{"compound": "α-cristobalite SiO2(101) with 4.9 single silanols per nm²", "system": "reaction O-ZrI3* + H2O → O-ZrI2(OH)* + HI (co-reactant's ligand exchange; following O-H* + ZrI4 → O-ZrI3* + HI; the grafted Zr is bonded to one O and one OH of the surface), 1.63 nm² cell", "method": "r2SCAN+rVV10", "remark": "not checked against measurements; includes a rearrangement of the surface", "pre-reaction adsorption energy (negative = energetically favorable) [eV]": -1.07}